{"compound": "MnHfF6", "space_group": "Fm-3m", "system": "spins up-up-down-down", "method": "LDA+U", "net magnetization [μ_B/atom]": 0.00}
{"compound": "Fe4NiGa2", "space_group": "R-3m", "system": "+1.5% biaxial strain in the (0001) plane", "method": "PBEsol+SOC", "net magnetization [μ_B/atom]": 1.21}
{"compound": "tetragonal UIr2Si2", "space_group": "I4/mmm", "method": "HISS", "net magnetization [μ_B/atom]": 0.00}
{"compound": "MgFeIr2", "space_group": "Fm-3m", "method": "HSE", "net magnetization [μ_B/atom]": 1.06}
{"compound": "orthorhombic Fe3Co3Ni", "space_group": "Fmm2", "method": "GGA-PBEsol", "net magnetization [μ_B/atom]": 1.90}
{"compound": "L12 FePt3", "space_group": "Pm-3m", "system": "at 5 GPa", "method": "r²SCAN", "remark": "not the ground state", "net magnetization [μ_B/atom]": 1.16, "experimental value": "FePt3 (disordered, Fm-3m) at ambient pressure: saturation moment per atom = 1 μB (disordered by plastic deformation, 24.9 at.% Fe)"}
{"compound": "monoclinic V3Te4", "space_group": "C2/m", "method": "vdW-DF2", "net magnetization [μ_B/atom]": 0.32}
{"compound": "MgMnRh2", "space_group": "Fm-3m", "method": "BLYP", "remark": "not the ground state", "net magnetization [μ_B/atom]": 0.99}
{"compound": "Ta7Fe6", "space_group": "R-3m", "method": "r²SCAN", "net magnetization [μ_B/atom]": 0.86}
{"compound": "monoclinic Ce2MnIr2", "space_group": "C2/m", "method": "r²SCAN", "net magnetization [μ_B/atom]": 0.22}
{"compound": "orthorhombic MnFe3PdCo5", "space_group": "Pmm2", "method": "GGA-PBEsol", "remark": "doubtful", "net magnetization [μ_B/atom]": 1.25}
{"compound": "tetragonal ZnMn4Se2Te3", "space_group": "I-4m2", "method": "GGA-PBEsol", "net magnetization [μ_B/atom]": 1.94}
{"compound": "rhombohedral FeCuBi2O6", "space_group": "R3", "method": "HLE17", "remark": "not the ground state", "net magnetization [μ_B/atom]": 0.30}
{"compound": "monoclinic Co2Ir3NiAl6", "space_group": "Pm", "method": "DFT-LDA", "net magnetization [μ_B/atom]": 0.02}
{"compound": "tetragonal VMn2Ge", "space_group": "P4/mmm", "method": "AM05", "net magnetization [μ_B/atom]": 0.23}
{"compound": "tetragonal Sc5Co4Pb", "space_group": "P4/mmm", "method": "HSE", "remark": "doubtful: it relaxed to a cell whose proportions differ from the given one's by over 8%", "net magnetization [μ_B/atom]": 0.21}
{"compound": "gupeiite (Fe3Si)", "method": "optB86b-vdW", "net magnetization [μ_B/atom]": 1.21, "experimental value": "saturation moment per atom = 1.15 μB (D0_3, polycrystal, 300 K, MPMS magnetometry)"}
{"compound": "tetragonal WCo3Ni4", "space_group": "I4/mmm", "method": "GGA-PBEsol", "net magnetization [μ_B/atom]": 0.55}
{"compound": "tetragonal MnCo4Al5", "space_group": "P4/mmm", "system": "+1.5% axial strain in the [100] direction", "method": "GGA-PBEsol", "net magnetization [μ_B/atom]": 0.17}
{"compound": "tetragonal Fe7Mn3PdNi3", "space_group": "P4mm", "method": "r²SCAN", "net magnetization [μ_B/atom]": 2.40}
{"compound": "trigonal WTiCrC3", "space_group": "P3m1", "method": "HSE", "net magnetization [μ_B/atom]": 0.11}
{"compound": "rhombohedral CdIrF6", "space_group": "R-3", "system": "with the lattice vectors of HgIrF6", "method": "r²SCAN", "net magnetization [μ_B/atom]": 0.12}
{"compound": "tetragonal CeCu2BiO2Se2", "space_group": "P4mm", "method": "MGGAC", "net magnetization [μ_B/atom]": 0.12}
{"compound": "monoclinic TiZrVTe6", "space_group": "Cm", "system": "(001) in-plane biaxial strain of +1.6%", "method": "MS-PBEl", "net magnetization [μ_B/atom]": 0.19}